Q: What does r2SCAN+D4 give for La2ZnO4 (Pnma)?
A: The bulk modulus B is 92 GPa.